DFT results

## Re2SSeTe2 (R3m)
rVV10 results
magnetic moment: 0.2 μB per atom

## BaPbUCoO<sub>6</sub> (I-4m2, tetragonal)
PBEsol+U results
remark: doubtful: the run may have ended in a false, metastable or unconverged electronic or spin state
magnetic moment: 0.5 μB per atom

## Mo2IrO6 (P-3m1), at 2.5 GPa
r²SCAN+SOC results
remark: not the ground state
magnetic moment: 0.4 μB per atom

## CaSb<sub>2</sub>RuO<sub>6</sub> (R3, rhombohedral), uniaxial strain ∥ [0001]: -3%
DFT-HSE06 results
magnetic moment: 0.2 μB per atom

## Mn<sub>3</sub>Al<sub>5</sub> (Cmmm, orthorhombic)
BEEF-vdW results
magnetic moment: 0.0 μB per atom

## Cu<sub>2</sub>MnHfS<sub>4</sub> (I-42m, tetragonal), biaxial ε<sub>∥</sub> = +2%, (010) plane
LC-ωPBE results
magnetic moment: 0.0 μB per atom

## MnGa<sub>2</sub>BiO<sub>8</sub> (Cmmm, orthorhombic)
r²SCAN+rVV10 results
magnetic moment: 0.2 μB per atom

## VHfTaS<sub>6</sub> (R3, rhombohedral)
HSE06+D3(BJ) results
magnetic moment: 0.2 μB per atom

## Hf<sub>5</sub>Os<sub>4</sub>Co (P4/mmm, tetragonal), biaxial ε<sub>∥</sub> = -3%, (001) plane
DFT-r2SCAN results
magnetic moment: 0.1 μB per atom

## Cr<sub>3</sub>Au<sub>5</sub> (Cmmm, orthorhombic)
DFT-r2SCAN results
remark: not the ground state
magnetic moment: 1.6 μB per atom

## LiSc<sub>2</sub>OsO<sub>6</sub> (P2<sub>1</sub>/c, monoclinic), biaxial ε<sub>∥</sub> = +1%, (001) plane
DFT-HSE06 results
magnetic moment: 0.3 μB per atom

## ReZrSe<sub>4</sub> (Cmmm, orthorhombic)
rMS-RPBEl results
magnetic moment: 0.2 μB per atom

## MnSiN2 (R-3m)
PBEsol+SOC results
remark: not the ground state
magnetic moment: 0.0 μB per atom

## RuCs2F6 (P-3m1)
DFT-PBEsol results
magnetic moment: 0.2 μB per atom

## ReNCl (P4/nmm)
OFR2 results
magnetic moment: 0.3 μB per atom

## Fe<sub>3</sub>CoPt<sub>2</sub>Ni<sub>2</sub> (Pmmm, orthorhombic), uniaxial strain ∥ [100]: +0.75%
DFT-PBEsol results
magnetic moment: 1.5 μB per atom